First-principles data

LiH2N (No. 138) | vdW-DF-C09 | energy relative to the I-4 structure 17.14 meV/atom